Simulation summary

r2SCAN meta-GGA predicts that zirconium disilicide (Pnma, no. 62) has a temperature coefficient of resistivity at room temperature of 0.40 % per K, a 77 K resistivity of 2.8 micro-ohm cm, a 300 K resistivity of a 8 nm line along the most conductive of the three axes of 73 micro-ohm cm, a current-weighted MFP at room temperature of 19 nm, a transport relaxation time τtr (Drude model, 300 K) of 29 fs and an electron thermal conductivity ke at room temperature (WF law) of 26 W m⁻¹ K⁻¹.
r2SCAN meta-GGA gives Ga5NiY (P4/mmm, no. 123) a temperature coefficient of resistivity at room temperature of 0.35 % per K, a 77 K resistivity of 3.0 micro-ohm cm, a 300 K resistivity of a 8 nm line along the most conductive of the three axes of 25 micro-ohm cm, a current-weighted MFP at room temperature of 7.7 nm, a transport relaxation time τtr (Drude model, 300 K) of 8.5 fs and an electron thermal conductivity ke at room temperature (WF law) of 44 W m⁻¹ K⁻¹.
r2SCAN meta-GGA gives LaRhSi2 (Cmcm, no. 63) a temperature coefficient of resistivity at room temperature of 0.37 % per K, a 77 K resistivity of 6.0 micro-ohm cm, a 300 K resistivity of a 8 nm line along the most conductive of the three axes of 33 micro-ohm cm, a current-weighted MFP at room temperature of 3.9 nm, a transport relaxation time τtr (Drude model, 300 K) of 6.1 fs and an electron thermal conductivity ke at room temperature (WF law) of 20 W m⁻¹ K⁻¹.
r2SCAN meta-GGA gives In2Mg6N (Fm-3m, no. 225) a temperature coefficient of resistivity at room temperature of 0.37 % per K, a 77 K resistivity of 2.3 micro-ohm cm, a 300 K resistivity of a 8 nm line along the most conductive of the three axes of 27 micro-ohm cm, a current-weighted MFP at room temperature of 9.7 nm, a transport relaxation time τtr (Drude model, 300 K) of 11 fs and an electron thermal conductivity ke at room temperature (WF law) of 49 W m⁻¹ K⁻¹.
PBEsol+SOC predicts that Mo2PtRh (Pmm2, no. 25) has a temperature coefficient of resistivity at room temperature of 0.38 % per K, a 77 K resistivity of 1.3 micro-ohm cm, a 300 K resistivity of a 8 nm line along the most conductive of the three axes of 14 micro-ohm cm, a current-weighted MFP at room temperature of 8.9 nm, a transport relaxation time τtr (Drude model, 300 K) of 13 fs and an electron thermal conductivity ke at room temperature (WF law) of 66 W m⁻¹ K⁻¹.
r2SCAN meta-GGA predicts that Pt2Si2Sn (P6_3/mmc, no. 194) has a temperature coefficient of resistivity at room temperature of 0.36 % per K, a 77 K resistivity of 2.2 micro-ohm cm, a 300 K resistivity of a 8 nm line along the most conductive of the three axes of 23 micro-ohm cm, a current-weighted MFP at room temperature of 11 nm, a transport relaxation time τtr (Drude model, 300 K) of 11 fs and an electron thermal conductivity ke at room temperature (WF law) of 59 W m⁻¹ K⁻¹.
r2SCAN meta-GGA gives CaCu2Ge2 (I4/mmm, no. 139) a temperature coefficient of resistivity at room temperature of 0.36 % per K, a 77 K resistivity of 1.6 micro-ohm cm, a 300 K resistivity of a 8 nm line along the most conductive of the three axes of 17 micro-ohm cm, a current-weighted MFP at room temperature of 13 nm, a transport relaxation time τtr (Drude model, 300 K) of 14 fs and an electron thermal conductivity ke at room temperature (WF law) of 74 W m⁻¹ K⁻¹.
PBEsol+SOC gives Au2InGa2 (P63/mmc) a temperature coefficient of resistivity at room temperature of 0.35 % per K, a 77 K resistivity of 2.8 micro-ohm cm, a 300 K resistivity of a 8 nm line along the most conductive of the three axes of 22 micro-ohm cm, a current-weighted MFP at room temperature of 9.7 nm, a transport relaxation time τtr (Drude model, 300 K) of 9.5 fs and an electron thermal conductivity ke at room temperature (WF law) of 53 W m⁻¹ K⁻¹.
PBEsol+SOC gives AgAl4Au3Y2 (P-4m2, no. 115) a temperature coefficient of resistivity at room temperature of 0.36 % per K, a 77 K resistivity of 3.8 micro-ohm cm, a 300 K resistivity of a 8 nm line along the most conductive of the three axes of 28 micro-ohm cm, a current-weighted MFP at room temperature of 6.7 nm, a transport relaxation time τtr (Drude model, 300 K) of 10 fs and an electron thermal conductivity ke at room temperature (WF law) of 35 W m⁻¹ K⁻¹.
PBEsol+SOC gives Rh2Sb (Pnma, no. 62) a temperature coefficient of resistivity at room temperature of 0.35 % per K, a 77 K resistivity of 12 micro-ohm cm, a 300 K resistivity of a 8 nm line along the most conductive of the three axes of 60 micro-ohm cm, a current-weighted MFP at room temperature of 3.4 nm, a transport relaxation time τtr (Drude model, 300 K) of 12 fs and an electron thermal conductivity ke at room temperature (WF law) of 11 W m⁻¹ K⁻¹.
r2SCAN meta-GGA gives La2Rh3Y2 (I2_13, no. 199) a temperature coefficient of resistivity at room temperature of 0.34 % per K, a 77 K resistivity of 30 micro-ohm cm, a 300 K resistivity of a 8 nm line along the most conductive of the three axes of 160 micro-ohm cm, a current-weighted MFP at room temperature of 2.3 nm, a transport relaxation time τtr (Drude model, 300 K) of 6.3 fs and an electron thermal conductivity ke at room temperature (WF law) of 5.6 W m⁻¹ K⁻¹.
r2SCAN meta-GGA gives scandium monosilicide (Pnma, no. 62) a temperature coefficient of resistivity at room temperature of 0.41 % per K, a 77 K resistivity of 1.5 micro-ohm cm, a 300 K resistivity of a 8 nm line along the most conductive of the three axes of 15 micro-ohm cm, a current-weighted MFP at room temperature of 9.6 nm, a transport relaxation time τtr (Drude model, 300 K) of 19 fs and an electron thermal conductivity ke at room temperature (WF law) of 39 W m⁻¹ K⁻¹.
r2SCAN meta-GGA gives LaPd4Sn2Y (P-6m2, no. 187) a temperature coefficient of resistivity at room temperature of 0.34 % per K, a 77 K resistivity of 4.8 micro-ohm cm, a 300 K resistivity of a 8 nm line along the most conductive of the three axes of 28 micro-ohm cm, a current-weighted MFP at room temperature of 6.3 nm, a transport relaxation time τtr (Drude model, 300 K) of 9.3 fs and an electron thermal conductivity ke at room temperature (WF law) of 32 W m⁻¹ K⁻¹.
r2SCAN meta-GGA predicts that NNb4Ni2 (Fd-3m, no. 227) has a temperature coefficient of resistivity at room temperature of 0.38 % per K, a 77 K resistivity of 13 micro-ohm cm, a 300 K resistivity of a 8 nm line along the most conductive of the three axes of 130 micro-ohm cm, a current-weighted MFP at room temperature of 3.0 nm, a transport relaxation time τtr (Drude model, 300 K) of 12 fs and an electron thermal conductivity ke at room temperature (WF law) of 7.7 W m⁻¹ K⁻¹.
r2SCAN meta-GGA predicts that In3Se2 (R-3m, no. 166) has a temperature coefficient of resistivity at room temperature of 0.34 % per K, a 77 K resistivity of 9.0 micro-ohm cm, a 300 K resistivity of a 8 nm line along the most conductive of the three axes of 71 micro-ohm cm, a current-weighted MFP at room temperature of 7.3 nm, a transport relaxation time τtr (Drude model, 300 K) of 8.8 fs and an electron thermal conductivity ke at room temperature (WF law) of 17 W m⁻¹ K⁻¹.
PBEsol+SOC gives Zr6RuTe2 (P-62m) a temperature coefficient of resistivity at room temperature of 0.35 % per K, a 77 K resistivity of 9.8 micro-ohm cm, a 300 K resistivity of a 8 nm line along the most conductive of the three axes of 30 micro-ohm cm, a current-weighted MFP at room temperature of 3.2 nm, a transport relaxation time τtr (Drude model, 300 K) of 7.4 fs and an electron thermal conductivity ke at room temperature (WF law) of 13 W m⁻¹ K⁻¹.